DFT results

Si(100)-(2×1), with one NH2 and one H on each dimer, and every NH2 on the same side of the row, reaction N-H* + BCl3 → N-BCl2* + HCl (first ligand exchange), 1.18 nm² cell by HSE06-D3(BJ)//r2SCAN+rVV10 (remark: not checked against measurements) => adsorption energy prior to reaction (negative values indicate binding) -1.63 eV, reaction energy from separated reactants to separated products -0.70 eV, reaction energy from isolated reactants to adsorbed products (before desorption) -1.52 eV, desorption energy of the gaseous byproduct 0.82 eV
α-cristobalite SiO2(101) with single silanols (one OH per surface Si) at 4.9 per nm², reaction O-TaCl4* + NH3 → O-TaCl3(NH2)* + HCl (co-reactant's ligand exchange; following O-H* + TaCl5 → O-TaCl4* + HCl; the grafted Ta is bonded to one O and one OH of the surface), 1.63 nm² cell by ωB97M-V//r2SCAN+rVV10 (remark: not checked against measurements) => adsorption energy prior to reaction, negative for binding -1.48 eV, reaction energy from separated reactants to separated products 0.42 eV, energy of reaction from isolated reactants to isolated products, at the best site identified 0.29 eV, reaction energy from separated reactants to adsorbed products, before desorption 0.11 eV, desorption energy E_des (gaseous product) 0.31 eV
otherwise H-covered Si(001)-2×1 with rebonded SB steps, reaction Ge2H6(g) → GeH3* + GeH3* (dissociative adsorption; GeH3 goes to the Ge atom and GeH3 to the Si atom) at two neighbouring rebonded atoms at a step's foot (bare Si and bare Ge), 4.73 nm² cell by RPBE//r2SCAN+rVV10 (remark: not checked against measurements) => adsorption energy prior to reaction, negative for binding -0.08 eV, energy of the product at the best site found, relative to the separated reactants -1.85 eV
GaN(10-10), outermost Ga atoms each bonded to one NH2, outermost N atoms each bonded to one H, reaction NH2* + H2S → SH* + NH3 (surface group's replacement), 0.99 nm² cell by RPBE//r2SCAN+rVV10 (remark: not checked against measurements) => adsorption energy prior to reaction, negative for binding 0.03 eV, reaction energy from separated reactants to separated products -0.44 eV, energy of reaction from isolated reactants to isolated products, at the best site identified -0.58 eV, reaction energy from separated reactants to adsorbed products, before desorption -0.32 eV, desorption energy E_des (gaseous product) -0.12 eV
hydroxylated (010) surface of β-Ga2O3 with terminal and bridging OH densities of 5.8 and 5.8 nm⁻², respectively, reaction O-H* + InCp → O-In* + CpH (first ligand exchange), 1.37 nm² cell by rev-vdW-DF2//r2SCAN+rVV10 (remark: not checked against measurements) => adsorption energy prior to reaction, negative for binding -0.61 eV, reaction energy from separated reactants to separated products -0.48 eV, energy of reaction from isolated reactants to isolated products, at the best site identified -0.52 eV, reaction energy from separated reactants to adsorbed products, before desorption -0.84 eV, desorption energy E_des (gaseous product) 0.37 eV
InF3(01-12) slab, ligand transfer F* + BCl3 → Cl* + BFCl2, which hands Cl to a top In atom (originally bonded to 6 F; already with 1 Cl in place of as many F), 1.17 nm² cell by HSE06-D3(BJ)//r2SCAN+rVV10 (remark: not checked against measurements) => pre-reaction adsorption energy, negative for a bound state -1.32 eV, reaction energy from the separated reactants to the separated products -0.63 eV, reaction energy from the separated reactants to the adsorbed products, before desorption -2.09 eV, desorption energy of the product molecule 1.46 eV
otherwise H-covered Ge(001)-2×1, reaction SiCl4(g) → SiCl3* + Cl* (dissociative adsorption) at the two atoms of one dimer (bare Ge and bare Ge), 2.56 nm² cell by rev-vdW-DF2//r2SCAN+rVV10 (remark: not checked against measurements) => adsorption energy prior to reaction, negative for binding -0.40 eV, energy of reaction, from isolated reactants to product -1.49 eV
a-HfO2 with an areal fluorine density of 6.7×10¹⁴ cm⁻², ligand transfer F* + SiCl4 → Cl* + SiFCl3, which hands Cl to a top Hf atom (originally bonded to 5 F and 1 O), 1.19 nm² cell by HSE06-D3(BJ)//r2SCAN+rVV10 (remark: not checked against measurements; one patch of a glass that a learned potential made; the surface is metastable, as it has a lower form) => pre-reaction adsorption energy, negative for a bound state -0.75 eV, reaction energy from the separated reactants to the separated products -0.30 eV, reaction energy from the separated reactants to the adsorbed products, before desorption -0.67 eV, desorption energy of the product molecule 0.37 eV
clean In2O3(111) slab with the bixbyite structure, ligand transfer O* + CCl4 → O-CCl3* + Cl*, which hands Cl to a top In atom (originally bonded to 5 O), 1.78 nm² cell by r2SCAN+rVV10 (remark: not checked against measurements) => pre-reaction adsorption energy, negative for a bound state -0.89 eV
H-covered 4H-SiC(000-1), reaction CH3(g) + H* → CH4(g) (abstraction by a radical) at a surface C atom, 0.98 nm² cell by ωB97M-V//r2SCAN+rVV10 with a CCSD(T) cluster correction (remark: not checked against measurements) => adsorption energy prior to reaction, negative for binding -0.11 eV, reaction energy from separated reactants to separated products -0.19 eV, reaction energy from separated reactants to adsorbed products, before desorption -0.33 eV, desorption energy E_des (gaseous product) 0.14 eV
clean m-ZrO2(-111), ligand transfer O* + Hacnac → O-H* + acnac* (acnac = 4-iminopent-2-en-2-olate), which hands acnac to a top Zr atom (originally bonded to 6 O), 1.33 nm² cell by r2SCAN+rVV10 (remark: not checked against measurements) => pre-reaction adsorption energy, negative for a bound state -2.09 eV, reaction energy referenced to the separated reactants -2.09 eV, reaction energy (from the separated reactants to the product, in the surface's lowest form found) -2.37 eV
HfF4(100) slab, ligand transfer F* + GeCl4 → Cl* + GeFCl3, which hands Cl to a top Hf atom (originally bonded to 6 F), 1.52 nm² cell by ωB97M-V//r2SCAN+rVV10 (remark: not checked against measurements) => pre-reaction adsorption energy, negative for a bound state -0.66 eV, reaction energy from the separated reactants to the separated products 0.32 eV, reaction energy from the separated reactants to the adsorbed products, before desorption -0.43 eV, desorption energy of the product molecule 0.76 eV